a-InGaZnO₄ (low density, 5.24 g/cc), Ga atom (bonded to 4 O; 3.09 Å from the defect) at an O vacancy (charge +2; the missing O was bonded to 1 In and 2 Zn; nearest metals Zn at 2.2 Å, In at 2.4 Å, Zn at 3.0 Å, Ga at 3.1 Å and Ga at 3.2 Å) by r2SCAN (remark: not checked against measurements; a learned potential made the glass; without the cell's charged background, about 0.2 eV higher per unit of positive charge; with the core hole its sign may differ) => initial-state chemical shift of the Ga 1s binding energy from its mean in the defect-free film 0.60 eV, Ga 1s binding energy shift in the initial-state approximation, relative to the same atom without the defect 0.50 eV